Calculated properties

When Ti2Ni (space group I4/mmm, No. 139) is calculated with hybrid DFT (HSE06), the computed energy band gap is 0.00 eV. We ran DFT (r2SCAN) on the (10-10) facet of V6Au (space group R-3, No. 148) (d_slab = 12.9 Å) and found that its surface energy is 2.49 J m-2. When the neutral arsenic vacancy (VAs) (next to 2 Cd and 2 Zn) in CsCdZn3As3 (space group Pmm2, No. 25) (32-atom host supercell) is calculated with hybrid DFT (HSE06), the computed largest eigenvalue gap in the neighborhood of the Fermi level is 0.571 eV and the computed HOMO-LUMO energy gap ΔEHL is 0.000 eV. When La2Ru3Ni (space group R-3m, No. 166) is calculated with LAK (remark: doubtful: the average over energy may be far from the value at the Fermi level itself, and can even change the other way), the density of states within about 0.4 eV of the Fermi energy is 0.767 states/eV per atom. When a two-dimensional (2D) nanosheet of CoTeMoO6 is calculated with DFT (PBEsol), the E_vac − E_VBM is 5.88 eV. When the (100) facet of CaPdMnGe2 (space group I-4m2, No. 119) (d_slab = 8.3 Å) is calculated with r2SCAN+rVV10, the work function Φ is 4.12 eV. When lead on the tin site (PbSn) (site 3 of 3) in Sn3Ge2Si7 (space group P3m1, No. 156) (on 1 of 9 sublattice sites) is calculated with DFT (r2SCAN), the energy of substitution is 0.66 eV. We ran DFT (PBEsol) on Ti3CuAg2S8 (space group R-3m, No. 166) and found that its density of states within about 0.4 eV of the Fermi energy is 0.379 states/eV per atom, its modulus of rigidity (Hill average) is 15.83 GPa, its Hill Young's modulus EH is 44.84 GPa, its elastic stiffness constant C11 is 125.5 GPa, its elastic stiffness constant C12 is 68.79 GPa and its elastic stiffness constant C13 is 70.43 GPa. We ran DFT (r2SCAN) on Sn4PtS3Se7 (space group Cm) (remark: doubtful: differences from other cells or methods may come from unequal k-meshes, smearings or other settings) and found that its directional harmonic mean hole mass ⟨1/mh*⟩⁻¹ is 0.659 m0. We ran HISS on the (110) facet of TiRh4Al5 (space group P4/mmm, No. 123) (d_slab = 4.2 Å) and found that its computed energy band gap is 0.00 eV. When TiW2Al9 (space group Fmmm, No. 69) is calculated with r2SCAN+SOC (remark: doubtful: it includes the strain energy of another functional's geometry), the formation energy from the elements is -0.26 eV per atom. When a neutral O vacancy (site 2 of 3) in CaBiO3 (space group C2/c) (40-atom cell, from the pure elements) is calculated with DFT (PBEsol), the formation enthalpy is 1.68 eV.